{"formula": "AcCuO2", "sg": "R-3m", "xc": "r2SCAN+rVV10", "formation energy [eV/atom]": -2.46}
{"formula": "cubic Bi₂Ti₂O₇", "sg": "Fd3̄m", "xc": "hybrid DFT (HSE06)", "formation energy [eV/atom]": -2.22}
{"formula": "Cu4VO4", "sg": "Immm", "xc": "r2SCAN+U", "formation energy [eV/atom]": -1.15}
{"formula": "monoclinic Ag₂CuSbO₄", "sg": "P2/c", "xc": "r2SCAN+rVV10", "formation energy [eV/atom]": -0.86}
{"formula": "orthorhombic Zr₃O", "sg": "Cmc2₁", "xc": "DFT-PBEsol", "formation energy [eV/atom]": -1.43}
{"formula": "RuO(NO3)2", "sg": "Cmcm", "xc": "r2SCAN+rVV10", "formation energy [eV/atom]": -0.46}
{"formula": "NiAl2TiO6", "sg": "R3", "xc": "r2SCAN+U", "formation energy [eV/atom]": -2.91}
{"formula": "cubic Ba₃PbTe₄", "sg": "Pm3̄m", "xc": "r2SCAN+rVV10", "formation energy [eV/atom]": -1.67}
{"formula": "trigonal LiFeAlH₆", "sg": "P312", "xc": "DFT (r2SCAN)", "formation energy [eV/atom]": -0.23}
{"formula": "monoclinic AgRuS₃", "sg": "P2₁/c", "xc": "r2SCAN+rVV10", "formation energy [eV/atom]": -0.44}
{"formula": "Cu3Ti2Ta2O12", "sg": "C2/m", "xc": "r2SCAN+U", "formation energy [eV/atom]": -2.46}
{"formula": "tetragonal Ti₄Si", "sg": "P4/nmm", "xc": "DFT (r2SCAN)", "formation energy [eV/atom]": -0.30}
{"formula": "monoclinic Li₂NiMn₂AlO₈", "sg": "C2/m", "xc": "r2SCAN+U", "formation energy [eV/atom]": -2.15}
{"formula": "tetragonal HfV₆Rh", "sg": "P4/nmm", "xc": "DFT (r2SCAN)", "formation energy [eV/atom]": -0.20}
{"formula": "cubic Mn₂PdBi₂", "sg": "F4̄3m", "xc": "r2SCAN+rVV10", "formation energy [eV/atom]": -0.13}
{"formula": "monoclinic LiMnMoO₄F", "sg": "Cc", "xc": "r2SCAN+U", "formation energy [eV/atom]": -2.31}
{"formula": "monoclinic CuCrTiO₄", "sg": "C2/m", "xc": "r2SCAN+U", "formation energy [eV/atom]": -2.36}
{"formula": "orthorhombic Ca₂Ni₂O₅", "sg": "Pbam", "xc": "DFT (r2SCAN)", "formation energy [eV/atom]": -1.99}
{"formula": "monoclinic AuSiAs", "sg": "Cc", "xc": "r2SCAN+rVV10", "formation energy [eV/atom]": -0.16}
{"formula": "Bi2CuInO6", "sg": "P1", "xc": "r2SCAN+rVV10", "formation energy [eV/atom]": -1.27}
{"formula": "monoclinic CoRuAs₄", "sg": "P2/m", "xc": "DFT (r2SCAN)", "formation energy [eV/atom]": -0.34}
{"formula": "cubic HfMnSb", "sg": "F4̄3m", "xc": "DFT (r2SCAN)", "formation energy [eV/atom]": -0.17}
{"formula": "monoclinic SnIr₂O₇", "sg": "P2₁/c", "xc": "HSE06+D3", "formation energy [eV/atom]": -0.84}
{"formula": "monoclinic CaMg₃Nb₅", "sg": "C2/m", "xc": "DFT (r2SCAN)", "formation energy [eV/atom]": 0.03}
{"formula": "monoclinic NaAlVO₄F", "sg": "C2/c", "xc": "r2SCAN+rVV10", "formation energy [eV/atom]": -2.97}
{"formula": "orthorhombic Ag₂ZnSnS₃", "sg": "Ama2", "xc": "r2SCAN+rVV10", "formation energy [eV/atom]": -0.46}
{"formula": "orthorhombic Li₂HfTeO₆", "sg": "Pnn2", "xc": "r2SCAN+rVV10", "formation energy [eV/atom]": -2.35}
{"formula": "monoclinic SrIr₂O₅", "sg": "C2/m", "xc": "DFT (r2SCAN)", "formation energy [eV/atom]": -1.40}
{"formula": "monoclinic Rb₂Cr₂Te₂S", "sg": "P2/m", "xc": "r2SCAN+rVV10", "formation energy [eV/atom]": -0.83}
{"formula": "tetragonal CoNi₈", "sg": "I4/mmm", "xc": "DFT (r2SCAN)", "formation energy [eV/atom]": -0.01}
{"formula": "InAlSe2S", "sg": "P61", "xc": "r2SCAN+rVV10", "formation energy [eV/atom]": -0.89}
{"formula": "monoclinic PNO₄", "sg": "P2₁", "xc": "r2SCAN+rVV10", "formation energy [eV/atom]": -1.26}